At the DFT-LDA level, a (010) slab of ordered Ga$_{0.6}$Al$_{0.4}$P$_{0.8}$Sb$_{0.2}$ (Cm) (3.9 Å film) shows a VBM depth below vacuum of 5.60 eV.

At the HISS+SOC level, a (11$\bar{2}$0) slab of lithium gold carbide LiAuC$_2$ (P$\bar{6}$m2) (5.6 Å film) shows a VBM depth below vacuum of 6.71 eV.

At the DFT (PBEsol) level, a (010) slab of ordered Mg$_{0.2}$Cd$_{0.2}$Zn$_{0.6}$Te (Imm2) (8.8 Å film) shows a VBM depth below vacuum of 5.33 eV.

According to HSE06 hybrid DFT, a (010) slab of potassium tin hydride KSnH (P2$_1$/m) (9.2 Å film) has a VBM depth below vacuum of 3.17 eV.

According to r2SCAN+D3(BJ), a two-dimensional structure of BiSb$_3$Se$_4$Te$_2$ (Cm) (2 layers) (remark: doubtful) has a VBM depth below vacuum of 5.48 eV.

According to r2SCAN meta-GGA, a (010) slab of ordered Cs$_{0.4}$Li$_{0.6}$Br (C2/m) (8.7 Å film) has a VBM depth below vacuum of 6.31 eV.

At the TM level, the (010) surface of Rb2TlBr3 (Immm) (10.1 Å film) shows a VBM depth below vacuum of 5.55 eV.

At the HSE06+D3(BJ) level, a two-dimensional structure of hafnium vanadium sulfide Hf$_2$VS$_6$ (R$\bar{3}$) (1 layer) shows a VBM depth below vacuum of 6.69 eV.